Nb8Ni3Ru (C2/m), -3% isotropic strain within the (001) plane | N12 | volume: 15.1 Å³ per atom
Ca7MgSeSTe6 (Pm) | DFT-r2SCAN | computed band gap: 2.58 eV
In5GaS8 (I-4), at 8 GPa | DFT-r2SCAN | lowest optical phonon at the zone centre (negative if imaginary): -73.44 cm⁻¹
tau-MnAl (P4/mmm), -1% uniaxial strain along [100] | DFT-r2SCAN | magnetic moment: 1.36 μB per atom